First-principles data

| compound | case | method | nearest-neighbor distance from the molecule's C to surface W [Å] | nearest-neighbor distance from the molecule's Ru to surface W [Å] | precursor Ru height relative to the top of the undisturbed layer (highest heavy atom) [Å] | net QTAIM (Bader) charge of the adsorbed species [e] |
|---|---|---|---|---|---|---|
| W (110), bare | bis(ethylcyclopentadienyl)ruthenium adsorbed on a full inhibitor layer of butanethiol (bound by BuSH → C4H9* + S* + ½ H2; 2.7 per nm²), less one molecule per cell,, A = 1.48 nm² per cell | r2SCAN+rVV10 | 2.28 | 2.48 | -2.6 | -1.30 |